First-principles data

Q: What does r2SCAN+U give for Fe3Cr3O8 in C2/m?
A: The mean atomic volume is 10.7 A^3/atom.

Task: estimate the r2SCAN+rVV10 result for CaBiO₂Cl in P2₁/m, #11.
Answer: net magnetization 0.00 Bohr magnetons per atom